DFT results

formula  space group  method  result
strontium monoselenide  No. 160  r2SCAN+rVV10  number of electrons in occupied 4p states per Se atom 5.5; centre of gravity of the occupied Se 4p states with respect to the top of the valence band -1.26 eV
InCuSeS  No. 9  r2SCAN + SOC  valence-band spin splitting 11 meV; coefficient α of the SOC-induced valence-band spin splitting 0.57 eV Å; conduction-band spin splitting Δ_c 6 meV; conduction band spin splitting parameter α_c 0.62 eV Å
KTlSr2Br6  R3  r2SCAN+rVV10  centre of gravity of the occupied Br 4p states with respect to the top of the valence band -1.31 eV
V4OF11  P1  r2SCAN+U  average electron effective mass 14.00 m0
InPd3La2Si4  No. 115  r2SCAN meta-GGA  atomic volume 19 A^3/atom
CsSbH2Cl8  No. 2  r2SCAN+rVV10  valence-band separation E_v1 − E_v2 0.04 eV
SnCsF5  No. 123  r2SCAN shifted to the HSE06 gap  ordinary index n_o at 589 nm (E ⊥ c) 1.42; n_c(589 nm) 1.41
Sn2PdY2  No. 12  r2SCAN meta-GGA  bulk resistivity times mean free path along the axis where the product is largest 34.0 ×10⁻¹⁶ Ω m²; transport spin polarization 13 %
C10H7BF2N2O2  No. 2  r2SCAN+rVV10  electron effective mass at 18° from the b axis 2.5 m0; effective electron mass at 15° to the ab-plane normal 16 m0; electron effective mass in a direction tilted 14 degrees from the a axis 21 m0
AgTeSe2  Pmn21  r2SCAN+rVV10  bulk resistivity times mean free path along the axis where the product is largest 259 ×10⁻¹⁶ Ω m²
Sc5CCl8  No. 12  r2SCAN meta-GGA  mean atoms-in-molecules (AIM) basin volume for Sc 10.6 Å3; mean atoms-in-molecules (AIM) basin volume for C 18.8 Å3; mean atoms-in-molecules (AIM) basin volume for Cl 27.8 Å3
WSn2O5  No. 14  r2SCAN+rVV10  K/μ 1.87; longitudinal speed of sound 3.00 km s⁻¹; shear-wave speed c_s 1.67 km s⁻¹; average elastic wave velocity v_m 1.86 km s⁻¹; Debye temperature (Θ_D) 219 K; lower limit of lattice thermal conductivity 0.55 W/mK
Sn2HgBaCl8  No. 2  r2SCAN+rVV10  number of electrons in occupied 5p states per Sn atom 1.4; number of electrons in occupied 3p states per Cl atom 5.6; centre of gravity of the occupied Cl 3p states with respect to the top of the valence band -2.13 eV
Hg3AsS4Cl  No. 186  r2SCAN meta-GGA  average Bader charge of Hg 0.63 e; average Bader charge of As 0.86 e; average Bader charge of S -0.53 e; average Bader charge of Cl -0.65 e
Pd2MgSc2  No. 127  r2SCAN meta-GGA  ε_1 at 633 nm -6.3; optical dielectric constant (imaginary part, 633 nm) 12
CrH2P3O10  P21/c  r2SCAN+U  atomic volume 11 A^3/atom